| Compound | Space group | Theory | Formation energy [eV/atom] |
|---|---|---|---|
| Ni₃AgSn₂Sb | Cm | SevenNet-l3i5 (machine-learned potential) | -0.13 |